Computed values

Ga₂SnTe in I4̄2d, no. 122 was studied in HSE06+D3, where its ΔE_f equals -0.15 eV atom⁻¹. Within r2SCAN, CuK₂P in Cmcm, no. 63 is found to have a ΔE_f of -0.44 eV atom⁻¹. tricobalt phosphide (Co₃P) in I4̄, no. 82 was studied in r2SCAN, where its ΔE_f equals -0.26 eV atom⁻¹. CaCu₂Se₄Si in I4̄2m, no. 121 was studied in r2SCAN, where its ΔE_f equals -0.80 eV atom⁻¹. Ca₃MgTe₄ in Cmmm, no. 65 was studied in r2SCAN, where its ΔE_f equals -1.67 eV atom⁻¹. Within r2SCAN+rVV10, Ca2In2Se5 in P-3m1 is found to have a ΔE_f of -1.39 eV atom⁻¹. Within r2SCAN, Al₂OTi₃ in P4₁32, no. 213 is found to have a ΔE_f of -1.28 eV atom⁻¹. RaHo2PdO5 in P4/mbm was studied in r2SCAN, where its ΔE_f equals -2.94 eV atom⁻¹. Within r2SCAN+U, Ba2Mn2O5 in Ama2 is found to have a ΔE_f of -2.56 eV atom⁻¹. Within HSE06, alpha-PbO2-type tin(IV) oxide is found to have a ΔE_f of -1.67 eV atom⁻¹. Measurements on SnO2 (cassiterite, P42/mnm) find a formation enthalpy of -581 kJ/mol (298 K). arsenopyrite-type RuSbTe in P2₁/c, no. 14 was studied in r2SCAN+rVV10, where its ΔE_f equals -0.39 eV atom⁻¹. Within r2SCAN, Co₃Y in R3̄m, no. 166 is found to have a ΔE_f of -0.09 eV atom⁻¹. Within r2SCANh, In₂O₇Ti₂ in C2/m, no. 12 is found to have a ΔE_f of -2.65 eV atom⁻¹. Within r2SCAN, MgHfPd in P4/nmm is found to have a ΔE_f of -0.54 eV atom⁻¹. Within r2SCAN, C₃HfZr₂ in P3̄m1, no. 164 is found to have a ΔE_f of -1.03 eV atom⁻¹. PPt₅Tl in P4/mmm, no. 123 was studied in r2SCAN, where its ΔE_f equals -0.29 eV atom⁻¹. Within r2SCAN+U, Fe₂GeO₅ in P1̄, no. 2 is found to have a ΔE_f of -1.75 eV atom⁻¹. ordered Ga₀.₅Al₀.₅Br₂ in Pnna, no. 52 was studied in HSE06, where its ΔE_f equals -1.08 eV atom⁻¹. Ba₃OP₃Ta in Pnma, no. 62 was studied in r2SCAN+rVV10, where its ΔE_f equals -1.71 eV atom⁻¹. Within rev-vdW-DF2, hexagonal rhenium diboride is found to have a ΔE_f of -0.43 eV atom⁻¹. Within r2SCAN, post-perovskite CaO₃Pt is found to have a ΔE_f of -1.79 eV atom⁻¹. Within r2SCAN, Sr3Sc4O9 in R3 is found to have a ΔE_f of -3.52 eV atom⁻¹. Ni₃O₁₁P₃ in P2₁/c, no. 14 was studied in r2SCAN, where its ΔE_f equals -1.89 eV atom⁻¹. telluronevskite (Bi₃Se₂Te) in P3̄m1, no. 164 was studied in HSE06, where its ΔE_f equals -0.29 eV atom⁻¹. Within PBE0, chromic fluoride (CrF₃) in R3̄c, no. 167 is found to have a ΔE_f of -3.06 eV atom⁻¹. Experiment gives it a formation enthalpy of -1110 kJ/mol (298 K). B₂N₃Nd₃ in Cmmm, no. 65 was studied in r2SCAN, where its ΔE_f equals -1.34 eV atom⁻¹. Sr2GeO4 in Fd-3m was studied in HSE06, where its ΔE_f equals -2.33 eV atom⁻¹. LiPt₂Sc₂ in P4/mbm, no. 127 was studied in r2SCAN, where its ΔE_f equals -1.01 eV atom⁻¹. InOSc₂ in P6₃/mmc, no. 194 was studied in r2SCAN, where its ΔE_f equals -1.82 eV atom⁻¹. BaGe₂In₂ in P3̄m1, no. 164 was studied in r2SCAN+rVV10, where its ΔE_f equals -0.45 eV atom⁻¹. BNOSr in R3̄c, no. 167 was studied in r2SCAN, where its ΔE_f equals -2.16 eV atom⁻¹. Within vdW-DF-cx, BiSe₆Te₂ in C2/m, no. 12 is found to have a ΔE_f of -0.07 eV atom⁻¹.